Calculated properties

PBE0-D3(BJ)//ωB97X-D3(BJ) run on gaseous Ta(OH)2, name: dihydroxotantalum (remark: not checked against measurements; a ground state's spin is unsure) finished: vertical ionization energy = 7.09 eV, adiabatic ionization energy = 6.86 eV, vertical electron affinity = 0.33 eV, adiabatic electron affinity = 0.44 eV
B2GP-PLYP-D3(BJ)//ωB97X-D3(BJ) run on gaseous Sb(vinyl), name: vinylantimony (remark: not checked against measurements) finished: vertical ionization energy = 7.77 eV, adiabatic ionization energy = 7.75 eV, vertical electron affinity = 1.07 eV, adiabatic electron affinity = 1.14 eV, anion vertical detachment energy = 1.14 eV
r²SCAN-D4//ωB97X-D3(BJ) run on gaseous BH2(NMe2), name: (dimethylamino)borane (remark: this method's mean absolute error is over its lab check's limit) finished: vertical ionization energy = 9.42 eV
r²SCAN-D4//ωB97X-D3(BJ) run on gaseous NbBr4, name: niobium tetrabromide (remark: not checked against measurements) finished: vertical ionization energy = 7.37 eV, adiabatic ionization energy = 7.29 eV, vertical electron affinity = 2.23 eV, adiabatic electron affinity = 2.61 eV, anion vertical detachment energy = 2.80 eV
PBE0-D3(BJ)//ωB97X-D3(BJ) run on gaseous TiF4(SMe2), name: (dimethyl sulfide)tetrafluorotitanium (remark: not checked against measurements) finished: vertical ionization energy = 9.92 eV, adiabatic ionization energy (the cation is in loosely held pieces) = 8.75 eV, vertical electron affinity = 0.47 eV, adiabatic electron affinity = 1.26 eV, anion vertical detachment energy = 2.10 eV
B2GP-PLYP-D3(BJ)//ωB97X-D3(BJ) run on gaseous ZrCl3(SMe), name: trichloro(methanethiolato)zirconium (remark: not checked against measurements) finished: vertical ionization energy = 9.78 eV, adiabatic ionization energy = 9.19 eV, vertical electron affinity = 0.85 eV, adiabatic electron affinity = 1.40 eV, anion vertical detachment energy = 1.83 eV
B2GP-PLYP-D3(BJ)//ωB97X-D3(BJ) run on gaseous B(SMe)3, name: tris(methanethiolato)borane (remark: not checked against measurements) finished: vertical ionization energy = 8.69 eV, adiabatic ionization energy = 8.60 eV
PBE0-D3(BJ)//ωB97X-D3(BJ) run on gaseous SiCl2(NEt2), name: dichloro(diethylamido)silicon (remark: not checked against measurements) finished: vertical ionization energy = 7.62 eV, adiabatic ionization energy = 6.58 eV, vertical electron affinity = 1.02 eV, adiabatic electron affinity = 2.14 eV, anion vertical detachment energy = 3.11 eV
CCSD(T)//ωB97X-D3(BJ) run on gaseous InMe2(CF3), name: dimethyl(trifluoromethyl)indium (remark: not checked against measurements) finished: vertical ionization energy = 9.90 eV, adiabatic ionization energy = 8.57 eV, vertical electron affinity = 0.16 eV, adiabatic electron affinity = 0.97 eV, anion vertical detachment energy = 1.82 eV
r²SCAN-D4//ωB97X-D3(BJ) run on gaseous pyrrole (remark: this method's mean absolute error is over its lab check's limit) finished: vertical ionization energy = 8.19 eV
PBE0-D3(BJ)//ωB97X-D3(BJ) run on gaseous Ir(CO)4, name: tetracarbonyliridium (remark: not checked against measurements) finished: vertical ionization energy = 7.41 eV, adiabatic ionization energy = 6.99 eV, vertical electron affinity = 2.02 eV, adiabatic electron affinity = 2.91 eV, anion vertical detachment energy = 3.76 eV
PBE0-D3(BJ)//ωB97X-D3(BJ) run on gaseous TiCp(NH2)2, name: diamido(cyclopentadienyl)titanium (remark: not checked against measurements) finished: vertical ionization energy = 6.33 eV, adiabatic ionization energy = 6.23 eV, adiabatic electron affinity = -0.03 eV, anion vertical detachment energy = 0.31 eV
B2GP-PLYP-D3(BJ)//ωB97X-D3(BJ) run on gaseous norbornadiene, name: bicyclo[2.2.1]hepta-2,5-diene finished: vertical ionization energy = 8.54 eV, adiabatic ionization energy = 8.12 eV
PBE0-D3(BJ)//ωB97X-D3(BJ) run on gaseous InCl(NMe3), name: chloro(trimethylamine)indium (remark: not checked against measurements) finished: vertical ionization energy = 7.97 eV, adiabatic ionization energy = 7.68 eV, adiabatic electron affinity = 0.22 eV, anion vertical detachment energy = 0.30 eV
r²SCAN-D4//ωB97X-D3(BJ) run on gaseous CH3CF3, name: 1,1,1-trifluoroethane (remark: this method's mean absolute error is over its lab check's limit) finished: vertical ionization energy = 13.12 eV
r²SCAN-D4//ωB97X-D3(BJ) run on gaseous Mg(SH), name: (sulfanyl)magnesium (remark: not checked against measurements) finished: vertical ionization energy = 7.39 eV, adiabatic ionization energy = 7.37 eV, vertical electron affinity = 1.15 eV, adiabatic electron affinity = 1.26 eV, anion vertical detachment energy = 1.31 eV
CCSD(T)//ωB97X-D3(BJ) run on gaseous WCl2, name: tungsten dichloride (remark: not checked against measurements; a ground state's spin is unsure) finished: vertical ionization energy = 8.21 eV, adiabatic ionization energy = 7.98 eV, vertical electron affinity = 1.82 eV, adiabatic electron affinity = 2.07 eV, anion vertical detachment energy = 2.07 eV
PBE0-D3(BJ)//ωB97X-D3(BJ) run on gaseous CoHF, name: fluorohydridocobalt (remark: not checked against measurements) finished: vertical ionization energy = 11.02 eV, adiabatic ionization energy = 10.45 eV, vertical electron affinity = 1.50 eV, adiabatic electron affinity = 1.54 eV, anion vertical detachment energy = 1.61 eV
PBE0-D3(BJ)//ωB97X-D3(BJ) run on gaseous Cr(acac), name: (acetylacetonato)chromium (remark: not checked against measurements) finished: vertical ionization energy = 6.09 eV, adiabatic ionization energy = 5.54 eV, vertical electron affinity = 0.40 eV, adiabatic electron affinity = 0.58 eV, anion vertical detachment energy = 0.83 eV
ωB97M-V//ωB97X-D3(BJ) run on gaseous Ta(NtBu)(NEt2), name: (tert-butylimido)(diethylamido)tantalum (remark: not checked against measurements) finished: vertical ionization energy = 6.11 eV, adiabatic ionization energy (the cation is rearranged) = 5.83 eV, vertical electron affinity = 0.35 eV, adiabatic electron affinity = 0.69 eV
B2GP-PLYP-D3(BJ)//ωB97X-D3(BJ) run on gaseous Cu(acac)(NH3), name: (acetylacetonato)(ammine)copper (remark: not checked against measurements; the double hybrid and the other functionals disagree) finished: vertical ionization energy = 7.78 eV, adiabatic ionization energy = 7.23 eV
CCSD(T)//ωB97X-D3(BJ) run on gaseous YCl, name: yttrium monochloride (remark: not checked against measurements) finished: vertical ionization energy = 6.70 eV, adiabatic ionization energy = 6.67 eV, vertical electron affinity = 0.44 eV, adiabatic electron affinity = 0.56 eV, anion vertical detachment energy = 0.65 eV
B2GP-PLYP-D3(BJ)//ωB97X-D3(BJ) run on gaseous La(SH)3, name: tris(sulfanyl)lanthanum (remark: not checked against measurements) finished: vertical ionization energy = 9.21 eV, adiabatic ionization energy = 8.32 eV, vertical electron affinity = 1.12 eV, adiabatic electron affinity = 1.30 eV, anion vertical detachment energy = 1.62 eV
PBE0-D3(BJ)//ωB97X-D3(BJ) run on gaseous SiH(CF3), name: hydrido(trifluoromethyl)silicon (remark: not checked against measurements) finished: vertical ionization energy = 9.89 eV, adiabatic ionization energy = 9.33 eV, vertical electron affinity = 1.76 eV, anion vertical detachment energy = 1.97 eV